DFT (PBEsol) gives NbWO₅ [Amm2, #38] (-2.4% (001) biaxial strain) a density of states within about 0.2 eV of the Fermi level of 0.418 states/eV per atom, an energy relative to the unstrained cell of 25.52 meV/atom and a mean in-plane stress, positive in tension of -12.50 GPa.
SCAN predicts that TaNbCN [Pmm2, #25] has a density of states within about 0.2 eV of the Fermi level of 0.497 states/eV per atom.